[DD-r2SCAN] monoclinic hafnium(IV) oxide (P21/c, No. 14), Ti dopant on a Hf site next to a H interstitial, μ_tot(q = 0) = 1 μB, μ_tot(q = -1) = 0 μB, q = 0 in a metastable atomic configuration (remark: one charge is never the lowest (negative U); a lower electronic state was found; such values missed their lab check): vertical photoionization energy for electron emission from charge state -1 = 5.07 eV